Calculated properties

Task: estimate the r²SCAN+rVV10 result for O-deficient orthorhombic Pca2_1 HfO$_{2}$ with uncompensated vacancies on 3.12% of the O sites ((001) film at -2% biaxial strain, Hf32O62 cell, lowest unconstrained path found for polarization reversal in 32 formula units) (remark: not checked against measurements; a path that begins at a vacancy wasn't tried).
Answer: switching barrier 33.8 meV per formula unit

Task: estimate the PBEsol on rescaled r²SCAN geometries result for chlorine interstitial migration in tantalum diboride (space group P6/mmm) (remark: not checked against measurements; the real crystal is probably full of vacancies, unlike this ideal one; the small cell strains the interstitial, raising its energy; the small cell strains the saddle, raising its energy).
Answer: migration barrier for diffusion within the (001) plane (without zero-point energy) 0.86 eV and migration barrier for diffusion within the (001) plane (with zero-point energy from r2SCAN) 0.84 eV

Q: What does r2SCAN give for ruthenium monosilicide (space group Pm$\bar{3}$m) (tensile loading in the [210] direction, uniaxial stress state) (remark: past the first instability in r2SCAN)?
A: The transverse strain (perpendicular to the load and to [001], at 21.2% tensile strain) is -6.6 % and the transverse strain (perpendicular to the load and to [001], at 22.5% tensile strain) is -6.9 %.

Task: estimate the PBE0-D3(BJ) on r²SCAN+rVV10 geometries result for one CO molecule in amorphous phase of TiSi$_{2}$O$_{6}$ (at one cell's bottleneck, in a ring of 3 Ti, 3 Si and 6 O atoms, centred 2.06 Å from the nearest atom of the undisturbed glass, closest contact C to O 2.52 Å) (remark: not checked against measurements; a learned potential made the glass).
Answer: barrier to permeation (highest point of the easiest path through the glass, relative to the free gas) 1.07 eV and barrier to diffusion (highest point of the easiest path through the glass, relative to the lowest site) 1.41 eV

Q: What does spin-polarized r²SCAN+rVV10 on geometries relaxed without spin give for a short-circuited metal-ferroelectric-metal stack of orthorhombic Pca2_1 ZrO$_{2}$(001) with NiO$_{2}$-terminated LaNiO$_{3}$(001) on both sides (8 cation planes, Pm-3m perovskite LaNiO$_{3}$ strained to fit the film, abrupt monodomain, fluorite (cubic) polarization reference) (remark: the same calculation in HSE06 missed its lab check; the electrode is strained by up to 5.7%; an electrode reconstructed; sensitive to spin; carriers spilled into the film in r2SCAN+rVV10, so barriers and fields reflect a pinned band edge, not the interface)?
A: The hole barrier (interface that the polarization points away from) is 0.10 eV and the hole barrier (interface that the polarization points toward) is 0.17 eV.

Task: estimate the r2SCAN result for a defect pair of a tin atom occupying a hafnium lattice site and a tantalum atom occupying a hafnium lattice site in m-hafnium dioxide (spin magnetic moments of 1 and 0 μB in charge states 0 and -1, respectively) (remark: one charge is never the lowest (negative U); this method missed its lab check).
Answer: transition level above valence band (0/-1) 3.39 eV and transition level below conduction band (0/-1) 1.20 eV

Q: What does r2SCAN give for a Zn atom (bonded to 5 O at 1.90 to 2.18 Å) in a-InGaZnO (In:Ga:Zn = 3:2:1) (no defects, quench #8) (remark: such values missed their lab check; a learned potential made the glass)?
A: The quadrupole coupling C_Q of ⁶⁷Zn is 8.8 MHz and the field-gradient asymmetry η is 0.38.

Task: estimate the r²SCAN molecular dynamics result for one impact of a neutral 25 eV Kr atom on free sheet of graphene (incident along the normal, on a line that passes 1.10 Å from C at the top and 1.11 Å from C at the top, slab at 0 K, at the moment of the greatest force on the projectile) (remark: one trajectory, not a mean).
Answer: force on the projectile 22.0 eV/Å, distance from the projectile to the nearest C atom 2.06 Å, depth of the projectile (below the host's highest atom, negative above it) -1.29 Å and kinetic energy of the projectile 8.68 eV

Q: What does rev-vdW-DF2 give for CH3 adsorbed on Si-terminated tetragonal MoSi2(112) precovered with 8.1 Cl per nm² (1.24 nm² cell) (remark: the surface itself rearranges; the layer rearranges into a higher form than its reference, and a lower one may exist; the layer has a lower arrangement that the search missed; may include a further rebuilding of the surface)?
A: The net Bader charge on the adsorbate is -0.57 e, the work function change on adsorption is -0.01 eV and the highest harmonic wavenumber of the adsorbate is 3048 cm-1.

Task: estimate the r2SCAN result for an O atom (bonded to 2 In and 2 Zn; 2.55 Å from the defect) at interstitial H (charge -1; as H on metal; nearest metals In at 1.8 Å, In at 1.9 Å, Zn at 2.8 Å, Ga at 2.9 Å and Zn at 3.2 Å) in a-InGaZnO (In:Ga:Zn = 5:1:3) (remark: such values missed their lab check; a learned potential made the glass; usually not the lowest form at this charge).
Answer: quadrupole coupling C_Q of ¹⁷O -0.91 MHz and field-gradient asymmetry η 0.82

Task: estimate the HSE06 on r²SCAN geometries result for an O atom (bonded to 1 Ga and 2 Zn; 3.52 Å from the defect) at an O vacancy (charge 0; the missing O was bonded to 1 Ga and 3 Zn; nearest metals Zn at 1.6 Å, Ga at 1.6 Å, Zn at 1.8 Å, Ga at 3.0 Å and Zn at 3.0 Å) in a-GaZnO (Ga:Zn = 1:1) (remark: such values missed their lab check; a learned potential made the glass).
Answer: quadrupole coupling C_Q of ¹⁷O 4.89 MHz

Task: estimate the r2SCAN result for N on As's site with added H near the interface of Al2O3 on As-terminated In0.5Ga0.5As(001) (depth 3.8 Å in the In$_{0.5}$Ga$_{0.5}$As, upper As-terminated (001) face against Al$_{2}$O$_{3}$, interface 1) (remark: one site in one model; shallow levels aren't counted).
Answer: stable charge across the gap of In0.5Ga0.5As 1 e